Compound, Space group, Case, Theory, Remark, Result
NaPt2S3, "R-3m, rhombohedral", -, DFT (r2SCAN), -, V/N 20.6 Å³/atom
TiV4W, F-43m, -, hybrid DFT (HSE06), -, ΔE_f -0.05 eV per atom
Ga4Al2P5Sb, "P3m1, trigonal", -, hybrid DFT (HSE06), -, V/N 21.8 Å³/atom
AlGaN2, "P4/nmm, tetragonal", 4 + 4 superlattice, DSH, -, calculated energy gap 3.51 eV
TaNb2Mo3, "P4/mmm, tetragonal", -, DFT (r2SCAN), -, average DOS within approximately ±0.4 eV of the Fermi level 0.720 states/eV per atom
SiSH2, "Cm, monoclinic", -, DFT-LDA, without LO-TO splitting, highest phonon wavenumber at q = 0 (without LO–TO splitting) 4040 cm^-1
Y4Au3Li, "P4/mmm, tetragonal", -1.2% biaxial strain in the (001) plane, PET-OMat-S (machine-learned potential), -, minimum optical phonon frequency ω_min at the Γ point (imaginary modes negative) 35.49 cm^-1
ScAlN2, R-3m, +2% biaxial strain in the (0001) plane, PBEsol on HSE06 bands with spin–orbit coupling, -, "mean mobility of electrons over crystal directions at room temperature 349.3 cm2/V·s; directionally averaged electron mobility in the plane of the applied strain at room temperature 383.7 cm2/V·s; electron drift mobility at room temperature, perpendicular to the strain plane 280.6 cm2/V·s"